Calculated properties

LAK on r²SCAN geometries predicts that an O atom (bonded to 2 Ga and 1 Zn; 2.84 Å from the defect) at interstitial H (charge -1; as a hydroxyl; nearest metals Zn at 2.6 Å, In at 2.7 Å, In at 2.7 Å, Ga at 3.0 Å and Ga at 3.3 Å) in low-density non-crystalline InGaZnO4 (mass density 5.24 g/cm³) (remark: such values missed their lab check; a learned potential made the glass; metals trap two of the electrons, and in HSE06 such forms are almost never as stable as charge +1; includes a lasting rearrangement of the glass) has a C_Q(¹⁷O) of 4.83 MHz.